{"compound": "Cd3AsI2Br", "space_group": "Pm, No. 6", "method": "r²SCAN+rVV10", "formation energy [eV/atom]": -0.6}
{"compound": "Cs6ICl5", "space_group": "P4/mmm, No. 123", "method": "r²SCAN+rVV10", "bulk modulus [GPa]": 20}
{"compound": "Hf2BN(10-15)", "space_group": "P6_3/mmc, No. 194", "method": "DFT (r2SCAN)", "work function [eV]": 4.1}
{"compound": "BaSc8As4Se6", "space_group": "P2/m, No. 10", "method": "DFT-PBEsol", "net magnetic moment [μB/atom]": 0.0}
{"compound": "copper oxide Cu3O4", "space_group": "P-1, No. 2", "method": "r²SCAN+U+rVV10", "density [g/cm³]": 5.06}
{"compound": "Ca3MgSnTe5", "space_group": "R-3m", "method": "r²SCAN+rVV10", "bulk modulus [GPa]": 44}
{"compound": "Sc6WN8", "space_group": "Fm-3m", "system": "interstitial He", "method": "DFT (r2SCAN)", "change of the cell's net moment with one He atom added [μB]": 0.00}
{"compound": "MgGa2SiP4", "space_group": "I-4", "system": "(110) surface", "method": "DFT (r2SCAN)", "surface energy [J/m2]": 1.0}
{"compound": "Ra5PS3", "space_group": "Cm", "method": "r²SCAN+rVV10", "largest atomic moment [μB]": 0.04, "magnetisation [T]": 0.00, "size of the spin polarisation at Fermi level [%]": 0.00}
{"compound": "copper vanadium oxide CuVO3", "space_group": "P-1, No. 2", "method": "r²SCAN+U", "theoretical band gap [eV]": 1.4}
{"compound": "CsTaO3 (cesium tantalate)", "space_group": "C2/m, No. 12", "method": "r²SCAN+rVV10", "bulk modulus [GPa]": 75}
{"compound": "copper magnesium titanium oxide CuMgTi2O6", "space_group": "P-1, No. 2", "method": "r²SCAN+U", "net magnetic moment [μB/atom]": 0.0}
{"compound": "Ba2La5As2Se3S2", "space_group": "I4/mmm, No. 139", "method": "DFT-PBEsol", "bulk modulus [GPa]": 65}
{"compound": "strontium manganese titanium oxide Sr2MnTiO6", "space_group": "P4/mbm, No. 127", "method": "DFT (r2SCAN)", "density [g/cm³]": 5.44, "energy above competing phases [meV/atom]": 21, "cohesive energy [eV/atom]": 5.88}
{"compound": "vacancy-ordered double perovskite cesium hafnium iodide", "method": "r²SCAN+rVV10", "shear modulus [GPa]": 8, "Young's modulus [GPa]": 20}
{"compound": "Mg3Co2F12", "space_group": "P-421m", "method": "hybrid DFT (HSE06)", "theoretical band gap [eV]": 4.3}